{"formula": "Ba₂ZnAl₃Si₄", "sg": "No. 115", "case": "no spin", "xc": "DFT (r2SCAN)", "shear modulus μ [GPa]": 18, "E-modulus [GPa]": 48}
{"formula": "NiAl3", "sg": "Pnma", "xc": "DFT (PBE)", "magnetization M [μ_B/atom]": 0.00}
{"formula": "Na6O(O2)2", "sg": "R3m", "xc": "DFT (r2SCAN)", "cell volume per atom [Å^3/atom]": 13.0}
{"formula": "NaLiTa₂O₆", "sg": "No. 146", "xc": "DFT (r2SCAN)", "magnetization M [μ_B/atom]": 0.00}
{"formula": "TiVCl₄", "sg": "No. 10", "xc": "r²SCAN+U+rVV10", "maximum atomic magnetic moment μ_max [Bohr magnetons]": 2.49, "magnetization [T]": 0.00, "E(lowest non-FM order) − E(FM) [meV per magnetic atom]": -3}
{"formula": "PtI₂ (platinous iodide)", "sg": "No. 88", "xc": "r²SCAN+rVV10", "magnetization M [μ_B/atom]": 0.00}
{"formula": "ScIr₂B₂", "sg": "No. 70", "case": "no spin", "xc": "DFT (r2SCAN)", "ΔE_f [eV/atom]": -0.72}
{"formula": "stannite Cu2CdSiTe4", "sg": "I-42m", "xc": "r²SCAN+rVV10", "cell volume per atom [Å^3/atom]": 27.6}